Calculated properties

Mo substituting for Sc at the Σ5 (310)[001] symmetric tilt grain boundary in L12 Al3Sc, 0.95 solute atoms per nm²; r2SCAN meta-GGA (remark: not checked against measurements); segregation energy from the same sort of site in bulk Al3Sc (negative if bound) (most stable site): -0.73 eV